Simulation summary

[DFT (r2SCAN)] L12 MnNi₃, -1% [110] uniaxial strain: theoretical density = 8.631 g/cm^3, average nearest-neighbor distance = 2.484 Å, d_min(Mn–first shell) = 2.484 Å, d_max from Mn to its first coordination shell = 2.510 Å, mean transverse normal strain = 0.260 %
[hybrid DFT (HSE06)] Sr2Al7GaS14 (P1): theoretical density = 2.494 g/cm^3, average nearest-neighbor distance = 2.292 Å, a = 6.819 Å, cell parameter along the b axis = 9.872 Å, unit-cell edge length c = 9.881 Å, average distance d_avg from Ga to the 4 nearest atoms = 2.288 Å
[DFT (r2SCAN)] Ti₆Cu₂RuZn₃ (Cmmm, #65): theoretical density = 6.661 g/cm^3, average nearest-neighbor distance = 2.650 Å, a = 4.362 Å, cell parameter along the b axis = 13.05 Å, unit-cell edge length c = 6.230 Å, average distance d_avg from Ru to the 8 nearest atoms = 2.638 Å
[DFT (r2SCAN)] Al₂SnSe (I4̄2d, #122): theoretical density = 3.882 g/cm^3, average nearest-neighbor distance = 2.580 Å, a = 5.968 Å, unit-cell edge length c = 12.09 Å, average of the 4 shortest interatomic distances from the Se site = 2.565 Å
[DFT-PBEsol] ordered YTe₀.₅Se₀.₅ (P4mm, #99): theoretical density = 6.211 g/cm^3, average nearest-neighbor distance = 2.908 Å, a = 4.093 Å, unit-cell edge length c = 6.135 Å, average of the 6 shortest interatomic distances from the Y site = 2.988 Å
[DFT (r2SCAN)] YRuSi (P-6m2): theoretical density = 6.156 g/cm^3, average nearest-neighbor distance = 2.602 Å, a = 4.057 Å, unit-cell edge length c = 4.126 Å, average of the 3 shortest interatomic distances from the Si site = 2.342 Å
[DFT (r2SCAN)] HfTiGe₂Si₂ (C2, #5): theoretical density = 7.449 g/cm^3, average nearest-neighbor distance = 2.624 Å, a = 5.026 Å, cell parameter along the b axis = 8.606 Å, unit-cell edge length c = 5.073 Å, cell angle beta (conventional cell) = 119.6 °
[hybrid DFT (HSE06)] Rb₂MnPbS₄ (I4̄2m, #121) (remark: not the ground state): theoretical density = 4.142 g/cm^3, average nearest-neighbor distance = 2.723 Å, a = 8.136 Å, unit-cell edge length c = 6.799 Å, average of the 4 shortest interatomic distances from the Pb site = 2.500 Å